First-principles data

Pt9CrTa2 (No. 123); r²SCAN; field gradient Vzz (Ta) -1.91 ×10²¹ V/m²; field gradient's asymmetry (Ta) 0.00; quadrupole coupling size (Ta) 146 MHz; highest NQR line (Ta) 31.3 MHz; field gradient Vzz (Cr) -2.46 ×10²¹ V/m²; field gradient's asymmetry (Cr) 0.00
Sr2Cu3O4Br2 (I4/mmm); r2SCAN+U; mean Bader charge (Sr) 1.61 e; mean Bader charge (Cu) 1.12 e; mean Bader charge (O) -1.25 e; mean Bader charge (Br) -0.80 e
In5AuSe8 (No. 111); r2SCAN+rVV10; electron effective mass 0.11 electron masses
AlBiSr3O6 (No. 14); r²SCAN; mean Bader basin volume (Sr) 16.3 Å³; mean Bader basin volume (Bi) 21.8 Å³; mean Bader basin volume (Al) 3.4 Å³; mean Bader basin volume (O) 14.8 Å³